wurtzite GaN [P63mc], Ag on Ga's site, charge 0, spin 1, about Cs symmetry, nucleus: Ga with 4 N at 1.92 to 1.95 Å, 3.85 Å from the atom with the most spin, mean of 2 alike; PBEsol on HSE06 geometries; quadrupole coupling eQVzz/h of ⁶⁹Ga -7.96 MHz; net spin on the atom (in its Voronoi cell) 0.007 electrons
beta-Ga2O3 [C2/m], Be on Ga's site next to Ge on Ga's site, charge +1, spin 1/2, on the Ga site with 4 O at a mean 1.84 Å and the Ga site with 4 O at a mean 1.84 Å, about C1 symmetry, nucleus: Ga with 6 O at 1.91 to 2.12 Å, 2.12 Å from the atom with the most spin; PBEsol on HSE06 geometries; quadrupole coupling eQVzz/h of ⁶⁹Ga 18.9 MHz; net spin on the atom (in its Voronoi cell) -0.006 electrons
indium gallium zinc oxide [No. 10], N_i, Ga and Zn ordered in rows, charge 0, spin 1/2, about Cs symmetry, nucleus: Ga with 1 N at 1.91 Å and 4 O at 1.93 to 1.94 Å, 1.91 Å from the atom with the most spin; PBEsol on HSE06 geometries; quadrupole coupling eQVzz/h of ⁶⁹Ga -34.2 MHz; net spin on the atom (in its Voronoi cell) 0.003 electrons
4H-carborundum, C_Si–Ga_Si, 4H polytype, charge 0, spin 1/2, on the hexagonal site of Si and the quasi-cubic site of Si, about Cs symmetry, nucleus: Ga with 4 C at 1.97 to 2.20 Å, part of the defect, 2.2 Å from the atom with the most spin; r²SCAN on HSE06 geometries; quadrupole coupling eQVzz/h of ⁶⁹Ga 52.1 MHz; net spin on the atom (in its Voronoi cell) 0.044 electrons